DFT results

compound & symmetry & method & Drude plasma energy ħΩ_p [eV] & Fermi velocity v_F (rms) [×10⁵ m/s] & bulk resistivity × electron mean free path [×10⁻¹⁶ Ω m²] & smallest principal plasma frequency [eV] & largest principal value of ω_p [eV] & electrical resistivity times electron mean free path (ρ·λ) for transport along the best axis [×10⁻¹⁶ Ω m²] \\
\hline
tetragonal YRhGaAl4 & P4/mmm, #123 & r²SCAN & 4.88 & 8.08 & 17.5 & 3.75 & 5.36 & 14.8 \\